First-principles data

Formula	Functional	Remark	Migration barrier of the Pd_Cu–V_Cu complex in the [001] direction [eV]	Migration barrier of the Pd_Cu–V_Cu complex in the [1-20] direction [eV]	Palladium interstitial or interstitialcy migration barrier in the [001] direction [eV]	Palladium interstitial or interstitialcy migration barrier in the [1-20] direction [eV]
palladium diffusion along the Σ5 (210)[001] symmetric tilt grain boundary in fcc copper	r2SCAN meta-GGA	this method missed its lab check	0.81	0.86	1.22	1.54